DFT results

formula	symmetry	system	method	remark	result
aqueous cleavage of the Si-N bond of Si(OPO(OH)2)(OH)2-NHSiH3 (a cluster model of nitride in phosphoric acid) by H2F3⁻	-	3 further explicit waters, etchant at 1 mol/L, associative path	ωB97M-V/SMD//B3LYP-D4	this method missed its lab check; ωB97M-V's Si-N barriers are far below those from measured etch rates	maximum Gibbs energy rise from the reactants or any minimum to a later transition state at 25 °C 17.4 kJ/mol; log10 of the Eyring rate constant per bond (s⁻¹) at 25 °C and 1 M etchant 9.7
the gas-phase dissociative electron attachment e⁻ + GeMe3(NiPr2) → GeMe3⁻ + NiPr2	-	-	ωB97M-V//ωB97X-D3(BJ)	not checked against measurements	0 K thermochemical limit for the reaction 1.91 eV
fluorinated anatase TiO$_2$(101) with 5.2 terminal and 5.2 bridging F per nm², after replacement of 1.7 O per nm² by 2 F each	-	reaction O(surface) + 2 HF(g) → 2 F(surface) + H2O(g), 1.16 nm² cell	HSE06//r2SCAN+rVV10	not checked against measurements; a rebuilt layer, which a real surface needn't reach	cumulative average reaction energy up to this coverage, starting from zero -0.63 eV; mean ΔE$_{rxn}$ from 0.9 nm⁻² up to this coverage -1.07 eV
Al-site Cu at the coincidence interface of IrAl(110) on O-terminated α-quartz SiO$_2$(0001)	-	one solute atom per 1.27 nm², matched at 10:6 surface cells, rotated by 0°, SiO2 strained by 1.4% and -0.6%	r2SCAN	not checked against measurements; an idealized interface, with no sites tried inside the SiO2; the partner has distorted; the host has moments that may be an artifact	min E$_{seg}$ vs. substitutional solute in bulk IrAl (E$_{seg}$ < 0: segregation favored) 0.84 eV
a Ge dangling bond (backed by two Ge and one O) near the interface of Al2O3 on Ge(001)	-	0.3 Å into the Ge from interface 2, the lower (001) face of Ge against Al2O3, total charge 0, reaction: Ge-H + HF → Ge-F + H2	RPBE	one path at one site in one model; the reactants have a lower arrangement; not checked against measurements	E$_{IS}$ − [E(neutral passivated site) + E(HF, gas)] 0.81 eV
surface reaction H$_2$(ad) → 2 H(ad) on Ir(111) with coadsorbed NH (7.8 nm⁻²)	-	1.03 nm² cell	harmonic transition-state theory on r2SCAN+rVV10//rev-vdW-DF2	the same calculation in rev-vdW-DF2 missed its lab check on clean surfaces' barriers; the layer has a lower arrangement that the search missed; the barrier may be too high, as the path starts above the reactants' lowest state; counts from the reactant's rearranged layer; the top may be too high, as its layer is in a higher form than the reactant's; the saddle is mainly another motion than the bond's breaking	log10 of the reactive uptake coefficient at 300 °C, excluding site blocking by the layer -4.9
amorphous ternary oxide containing indium and zinc in a mole ratio of 1 to 5	-	Zn atom (bonded to 4 O; 3.52 Å from the defect) at an O vacancy holding two H (charge 0; as two H on metals; the missing O was bonded to 4 Zn; nearest metals Zn at 1.9 Å, Zn at 1.9 Å, Zn at 2.3 Å, Zn at 2.4 Å and Zn at 3.1 Å)	LAK on r2SCAN geometries	such values missed their lab check; a learned potential made the glass; the sign means little, as η is near 1	⁶⁷Zn C_Q 14.5 MHz
cobalt disilicide	Fm$\bar{3}$m, no. 225	Ga$_{i}$ migration	PBEsol on r2SCAN geometries	not checked against measurements; a lower, disordered structure isn't counted	migration barrier within the (010) plane 2.89 eV; barrier to long-range 3D migration 2.95 eV; solution energy at the highest saddle point, relative to bulk Ga 4.46 eV
amorphous HfO2 with 6.7 F per nm²	-	Si atom (bonded to 4 Cl) of intact adsorbed SiCl4, coverage 0.84 per nm²	HSE06 ΔSCF on r2SCAN+rVV10 geometries	not checked against measurements; one small patch, and a learned potential made the glass; the surface is metastable, as it has a lower form; at best metastable, as a reacted form is lower	Si 2p3/2 core-level shift with respect to Si bound to 4 Cl atoms in gaseous SiCl$_4$ -0.11 eV
α-cristobalite SiO$_2$(101) with 4.9 Q³ silanols/nm²	-	Cl atom (in Cl4Ta; bonded to Ta; accepting an H bond from O; one of 3 alike) of the adsorbed product of the step O-H* + TaCl5 → O-TaCl4* + HCl, coverage 0.61 per nm²	PBEsol ΔSCF on r2SCAN+rVV10 geometries	not checked against measurements; the product may have lower forms	Cl 2p3/2 BE shift from the 5-atom average of Cl bonded to Ta in gas-phase TaCl$_5$ -1.21 eV
wurtzite Al$_{0.75}$Sc$_{0.25}$N with silicon substituted on 6.25% of cation sites and a compensating cation-vacancy concentration of 2.08% of cation sites	-	(0001) film at 0% biaxial strain, one quasi-random Al32Sc12Si3N48 cell, uniform polarization reversal through the layered hexagonal structure	r2SCAN	the same calculation in r2SCAN+rVV10 missed its lab check; real films switch at far lower fields	intrinsic coercive field from max. dE/dP along the path, forward switching 27.1 MV/cm; E$_c$ (intrinsic, max. path slope, backward) 28.6 MV/cm
transition state of the gas-phase abstraction Rh(Me-amd)(CO)2 + O → Rh(CH3NC(CH2)NCH3)(CO)2 + OH	-	triplet path; Me-amd: N,N'-dimethylacetamidinate	ωB97X-D3(BJ)	-	magnitude of the imaginary wavenumber 1911 cm^-1; Rh–O distance for the extra bond between the two reactants 2.23 angstrom; Mayer bond order for the additional inter-reactant Rh-O bond 0.61; Hirshfeld partial charge summed over the first reactant's atoms 0.33 e; summed atomic spin populations Σρ_spin of the reactant 1 fragment 1.14